DFT results

Crystal	System	Theory	Greatest force pulling the H back [eV/Å]	Rise of the H at the greatest force [Å]	Angle of its flight from the normal (as the H comes clear) [degrees]	Kinetic energy of its lateral motion (as the H comes clear) [eV]	Kinetic energy of the slab (as the H comes clear) [eV]	Largest displacement in the slab (as the H comes clear) [Å]
Si0.5Ge0.5(100)-(2×1):H surface with one H bonded to each dimer atom	recoil ejection of H from the surface, 1.22 nm² slab at 0 K, H launched at 3.707 eV along the outward normal from 0.08 Å below the top atom, 1 bond to substrate Si, single run	r2SCAN molecular dynamics	2.88	0.53	26	0.04	0.04	0.08
Si(110) surface capped with one H per outermost atom and then modified by adding HF at an areal density of 2.4 nm⁻²	recoil ejection of H from the surface, 1.25 nm² slab at 0 K, H launched at 3.897 eV along the outward normal from 0.70 Å below the top atom, 1 bond to substrate Si, single run	r2SCAN molecular dynamics	2.92	0.62	33	0.08	0.04	0.08